[PET-OMat-S (machine-learned potential)] Nb₂WCrC₂ in No. 99, (1 1 0) surface, 4.4 Å slab: surface energy σ = 2.07 J m⁻²
[r²SCAN] Mo₂Cr in No. 164, (0001) surface, 13.2 Å slab: surface energy σ = 3.11 J m⁻²